Calculated properties

r2SCAN+D3(BJ) run on 6R-CaSi2 (space group R-3m) finished: density of electronic states g(E) within roughly 0.4 eV on either side of the Fermi level = 0.148 states/eV per atom
optB88-vdW run on Hf2SSe2Te (space group P3m1), Cl substituting for S, 25% Cl (remark: doubtful) finished: density of electronic states g(E) within roughly 0.4 eV on either side of the Fermi level = 0.258 states/eV per atom
r²SCAN run on C14 Os2Y (space group P63/mmc, hexagonal), substitutional Hf impurity at the Y site, substitution level 1/12 finished: density of electronic states g(E) within roughly 0.4 eV on either side of the Fermi level = 0.865 states/eV per atom
r²SCAN run on S4TaZr (space group P2/m, monoclinic) finished: density of electronic states g(E) within roughly 0.4 eV on either side of the Fermi level = 0.364 states/eV per atom
r²SCAN run on N3Ti2Zr (space group P2/m, monoclinic) finished: density of electronic states g(E) within roughly 0.4 eV on either side of the Fermi level = 0.397 states/eV per atom
PBE+D3(BJ) run on ordered WVS3.5Te0.5 (space group P3m1, trigonal) finished: density of electronic states g(E) within roughly 0.4 eV on either side of the Fermi level = 0.381 states/eV per atom, spin polarization near the Fermi level = -24.66 %, largest atomic spin magnetic moment = 0.768 μ_B
GGA-PBEsol run on AuCuNi4Sn2 (space group R-3m, rhombohedral), neutral Ni vacancy (next to 1 Au, 3 Cu, 6 Ni and 4 Sn), supercell size: 32 atoms finished: density of electronic states g(E) within roughly 0.4 eV on either side of the Fermi level = 0.521 states/eV per atom
TPSS run on D023 ZrAl3 (space group I4/mmm), W substituting for Zr, 25% W finished: density of electronic states g(E) within roughly 0.4 eV on either side of the Fermi level = 0.352 states/eV per atom
GGA-PBE run on ordered Sn0.5Ge0.5STe0.75Se0.25, freestanding sheet (remark: doubtful) finished: density of electronic states g(E) within roughly 0.4 eV on either side of the Fermi level = 0.243 states/eV per atom
GGA-PBEsol run on Fe3Re (space group P63/mmc, hexagonal), substitutional Ti impurity at the Re site, x_Ti = 25% finished: density of electronic states g(E) within roughly 0.4 eV on either side of the Fermi level = 1.221 states/eV per atom, spin polarization near the Fermi level = -15.89 %, net spin magnetic moment per cell = 4.408 μ_B, largest atomic spin magnetic moment = 0.533 μ_B
GFN1-xTB (tight binding) run on Si5C2Ge3 (space group Cm) finished: density of electronic states g(E) within roughly 0.4 eV on either side of the Fermi level = 0.114 states/eV per atom
r²SCAN run on Ge2Si4W3 (space group Fmm2, orthorhombic), neutral Ge-on-Si antisite defect (next to 5 Si and 5 W), supercell size: 27 atoms finished: density of electronic states g(E) within roughly 0.4 eV on either side of the Fermi level = 0.132 states/eV per atom